[rev-vdW-DF2] reaction Mo(cyclo[CCHCHCHCHCH])(C6H6)* → Mo(C6H6)* + cyclo[CCHCHCHCHCH]* on Si-terminated hexagonal MoSi2(10-11) (remark: this method puts whole depositions too far uphill): reaction energy relative to isolated adsorbed species, without coadsorbate interactions = -0.73 eV
[PBEsol + dilute-defect thermodynamics] Re2Al [I4/mmm, no. 139], off-stoichiometric, +0.2 at.% Al (remark: the same calculation in r2SCAN missed its lab check on diffusion in compounds; a lower path may exist): apparent c-axis diffusion activation energy at 300 °C, Al antisite–vacancy complex mechanism, formation plus migration = 5.59 eV, Q_2V,eff (∥ c, 300 °C), E_f,2V + E_m,2V = 10.58 eV, effective diffusion activation energy, interstitial Al, c direction, 300 °C, including formation and migration contributions = 7.63 eV, effective diffusion activation energy, interstitial Re, c direction, 300 °C, including formation and migration contributions = 9.44 eV
[RPBE] Ru monomer at a B step, the kind with triangular microfacets, on Ru(0001) (remark: the same calculation in r2SCAN+rVV10 missed its lab check on barriers; functionals disagree on its spin): upper-terrace diffusion barrier (hopping) = 0.570 eV, step-edge diffusion barrier (hopping along the step's foot) = 0.581 eV, E_a for step descent by hopping (initial state at the upper step edge) = 0.507 eV, ESB for a descending hop (descent transition state relative to terrace transition state) = 0.177 eV, push-out barrier for step descent, from the upper edge = 0.568 eV, E_ES (exchange), descent saddle relative to terrace saddle = 0.238 eV
[ωB97M-V//ωB97X-D3(BJ)] gas-phase DI channel e⁻ + AlO(OH) → 2e⁻ + Al(OH)⁺ + O (remark: not checked against measurements): thermochemical threshold E_th(0 K) = 13.26 eV
[r2SCAN+rVV10 on rev-vdW-DF2 geometries] clean TiN(100), ordered monolayer of the carboxylic acid C11H5F17O2 (R-COOH → RCOO* + ½ H2, R = 1H,1H,2H,2H-perfluorodecyl), areal density 3.74 nm⁻², 2-molecule supercell (remark: not checked against measurements): energy of reaction per attached molecule starting from the unfunctionalised substrate and the gas (negative if downhill) = -3.33 eV, bare-substrate work function = 2.80 eV
[r2SCAN+rVV10//rev-vdW-DF2] SiH3OC(CH3)(CHC(CH3)(O)) adsorbed on Mo(110) (remark: the same calculation in rev-vdW-DF2 missed its lab check; a lower, chelated state may have been missed; some starts fell apart, so it may be short-lived): binding energy to the surface (negative if bound) = -4.87 eV, ΔE_form (ref. CH4(g), H2O(g), SiH4(g), H2(g)) = 0.96 eV
[ωB97X-D3(BJ)] silyl-transfer reaction Zn(CH3)2 + SiH4 → Zn(SiH3)(CH3) + CH4 in the gas phase: S(products) − S(reactants) at 298 K and 1 bar = -0.2 J/(mol K), reaction zero-point energy change ΔE_ZPE = 6.5 kJ mol⁻¹
[PBEsol on r2SCAN geometries] Ir [Fm-3m, no. 225], interstitial He atom at an intrinsic stacking fault (ISF) on (111) (remark: not checked against measurements): ΔE_seg, most favourable site in the fault, negative values favouring segregation = -0.239 eV
[GGA-PBEsol] rutile GeO2, interstitial carbon diffusion, path: the lowest for long-range travel along one line, charge +4 (remark: not checked against measurements): migration barrier E_m = 1.19 eV, ΔV_m (> 0 if the migration barrier rises under compression) = 0.4 Å3, biaxial strain sensitivity of the activation energy for migration, (001) plane, tension positive = 145 meV/%, minimum strain derivative of the migration barrier over orientations, uniaxial stress along [100] (tensile strain positive) = 1 meV/%, (∂E_m/∂ε)_max over orientations, uniaxial stress along [100], tension positive = 71 meV/%
[LAK on r2SCAN geometries] amorphous In-Ga-Zn oxide (In:Ga:Zn = 5:1:3), In atom (bonded to 6 O; to 5 O without the defect; 3.03 Å from the defect) at interstitial H (charge -1; as a hydroxyl; nearest metals In at 2.4 Å, In at 2.6 Å, In at 2.6 Å, Ga at 2.7 Å and In at 3.0 Å) (remark: such values missed their lab check, which had only other elements; a learned potential made the glass; the structure isn't a minimum in HSE06; it may ionize in a larger cell; metals trap two of the electrons, and in HSE06 such forms are almost never as stable as charge +1): C_Q(¹¹⁵In) = 346 MHz
[rev-vdW-DF2//r2SCAN+rVV10] W(110) with 5.3 Cl per nm² on its terrace, etch step *WCl3 + *Cl → WCl4(g) (the W is an adatom, and takes Cl from the terrace), 1.13 nm² cell (remark: not checked against measurements; a structure isn't fully relaxed; the open-shell product is less sure): desorption energy of the gaseous product from its lowest adsorbed form found = 5.03 eV
[scalar-relativistic PBE0] an isolated pair of neutral Co and Rb atoms, lowest electronic state found, classical scattering by the repulsive part of the potential, by centre-of-mass energy (remark: not checked against measurements): transport cross section at 100 eV = 3.68 Å², transport cross section at 300 eV = 2.35 Å², transport cross section at 1000 eV = 1.33 Å², transport cross section at 3000 eV = 0.677 Å²